Calculated properties

DFT-PBEsol predicts that Ru3Cu3Al2 (R-3m) (on the lattice of Ag3Cu3Al2) has a mean nearest-neighbour (NN) spacing of 2.556 Å and an average distance from the Ru site to its 14 nearest neighbors of 2.811 Å.
DFT (LDA) gives a sheet of MoSSe (+0.8% uniaxial strain in its plane, at right angles to a shortest lattice vector) a mean nearest-neighbour (NN) spacing of 2.425 Å, a vertical height h between the lowest and highest atoms of 3.209 Å, a shortest Se nearest-neighbour distance of 2.501 Å, a d_max from Se to its first coordination shell of 2.507 Å and an in-plane transverse strain of -0.172 %.
DFT-PBEsol gives a two-dimensional (2D) nanosheet of CdGeI6 (+0.8% biaxial strain in its plane) a mean nearest-neighbour (NN) spacing of 2.780 Å, a vertical height h between the lowest and highest atoms of 3.263 Å, a shortest I nearest-neighbour distance of 2.757 Å and a d_max from I to its first coordination shell of 2.948 Å.
DFT-PBEsol gives MgAl3 (Cmmm) (+3% biaxial strain in the (001) plane, other dimensions held) a mean nearest-neighbour (NN) spacing of 2.953 Å, a shortest Mg nearest-neighbour distance of 2.953 Å and a d_max from Mg to its first coordination shell of 2.995 Å.
DFT-PBEsol gives AgAsF4 (Cmmm) (on the lattice of AgSbF4) a mean nearest-neighbour (NN) spacing of 2.139 Å and an average distance from the As site to its 6 nearest neighbors of 2.130 Å.
DFT-PBE gives Ba3ZrSn2O9 (Pmmm) (on the lattice of Ba3ZrTi2O9) a mean nearest-neighbour (NN) spacing of 2.212 Å and an average distance from the Sn site to its 5 nearest neighbors of 2.046 Å.
rVV10 gives Sn4SSe4Te3 (Pm) (on the lattice of Mo4SSe4Te3) a mean nearest-neighbour (NN) spacing of 2.669 Å and an average distance from the Sn site to its 6 nearest neighbors of 2.956 Å.
DFT-PBEsol gives zinc germanium dinitride (ZnGeN2) (P3m1) (+2.25% biaxial strain in the (0001) plane, other dimensions held) a mean nearest-neighbour (NN) spacing of 1.896 Å and a d_max from N to its first coordination shell of 2.104 Å.
DFT-PBEsol gives NiCu3Al4 (Pmmm) (+3.6% uniaxial strain along [100], other dimensions held) a mean nearest-neighbour (NN) spacing of 2.539 Å, a shortest Al nearest-neighbour distance of 2.504 Å and a d_max from Al to its first coordination shell of 3.000 Å.
DFT-r2SCAN gives Sc4InN5 (R-3m) (+3% biaxial strain in the (0001) plane, other dimensions held) a mean nearest-neighbour (NN) spacing of 2.306 Å, a shortest In nearest-neighbour distance of 2.355 Å and a d_max from In to its first coordination shell of 2.355 Å.
DFT-PBEsol predicts that cadmium tetraphosphide (CdP4) (P21/c) (+2.25% uniaxial strain along [001], other dimensions held) has a mean nearest-neighbour (NN) spacing of 2.280 Å, a shortest P nearest-neighbour distance of 2.192 Å and a d_max from P to its first coordination shell of 2.287 Å.
DFT-PBEsol predicts that Ca2Ti2MnO8 (C2/m) (+2% biaxial strain in the (001) plane, other dimensions held) has a mean nearest-neighbour (NN) spacing of 1.972 Å, a shortest Ti nearest-neighbour distance of 1.911 Å and a d_max from Ti to its first coordination shell of 2.110 Å.
DFT-PBE predicts that Ge5SiN8 (R-3m) (+2.25% biaxial strain in the (11-20) plane, other dimensions held) has a mean nearest-neighbour (NN) spacing of 1.962 Å, a shortest Si nearest-neighbour distance of 1.958 Å and a d_max from Si to its first coordination shell of 1.970 Å.
DFT-PBEsol predicts that C54 TiGe2 (Fddd) (+1.5% shear strain between [001] and [010]) has a mean nearest-neighbour (NN) spacing of 2.608 Å, a shortest Ti nearest-neighbour distance of 2.608 Å and a d_max from Ti to its first coordination shell of 2.883 Å.
DFT-PBEsol predicts that Li3Ni3AgO8 (R-3m) (+3% biaxial strain in the (0001) plane, other dimensions held) has a mean nearest-neighbour (NN) spacing of 1.974 Å, a shortest Ni nearest-neighbour distance of 1.896 Å and a d_max from Ni to its first coordination shell of 2.118 Å.
DFT-PBEsol predicts that a two-dimensional (2D) nanosheet of SnBi2Te4 has a mean nearest-neighbour (NN) spacing of 3.077 Å, a vertical height h between the lowest and highest atoms of 11.17 Å, a lattice parameter a of 4.369 Å and an average distance from the Sn site to its 6 nearest neighbors of 3.126 Å.
DFT-PBE gives PbSiGe2 (Pmm2) (on the lattice of SnSiGe2) a mean nearest-neighbour (NN) spacing of 2.505 Å and an average distance from the Pb site to its 4 nearest neighbors of 2.671 Å.
DFT-PBEsol predicts that ZrHfO4 (R-3m) (on the lattice of ZrTiO4) has a mean nearest-neighbour (NN) spacing of 2.115 Å and an average distance from the Hf site to its 8 nearest neighbors of 2.129 Å.
DFT-PBE predicts that Y5Al3O12 (P-1) (on the lattice of Al3In5O12) has a mean nearest-neighbour (NN) spacing of 1.964 Å and an average distance from the Y site to the atoms in its nearest-neighbour shell of 2.295 Å.
DFT-PBEsol predicts that zirconium cobalt trihydride (ZrCoH3) (Cmcm) (spins ferromagnetic) has a mean nearest-neighbour (NN) spacing of 1.729 Å.
DFT-PBEsol gives RuCo2Ni2Si10 (I4mm) (-2.25% biaxial strain in the (001) plane, other dimensions held) a mean nearest-neighbour (NN) spacing of 2.275 Å, a shortest Ni nearest-neighbour distance of 2.266 Å and a d_max from Ni to its first coordination shell of 2.313 Å.
DFT-PBEsol predicts that Na2Ni2CS (P4mm) (+2% biaxial strain in the (001) plane, other dimensions held) has a mean nearest-neighbour (NN) spacing of 2.302 Å, a shortest S nearest-neighbour distance of 2.321 Å and a d_max from S to its first coordination shell of 2.321 Å.
PBE+D3(BJ) gives matlockite-type bismuth(III) oxychloride (+2% uniaxial strain along [001], other dimensions held) a mean nearest-neighbour (NN) spacing of 2.580 Å, a shortest O nearest-neighbour distance of 2.333 Å and a d_max from O to its first coordination shell of 2.333 Å.
r2SCAN+rVV10 predicts that Ge2BiGaTe5 (P3m1) (remark: doubtful: the cells may differ in a second way, such as a distortion that only some of them made, so their differences needn't come from the stated change) has a mean nearest-neighbour (NN) spacing of 2.873 Å, a shortest Ga nearest-neighbour distance of 2.781 Å and a d_max from Ga to its first coordination shell of 3.003 Å.